First-principles data

Calculations on Sn3Se2Br2 in P21/m with r²SCAN yield a calculated smallest valence-to-conduction band separation at the same k-point of 1.74 eV.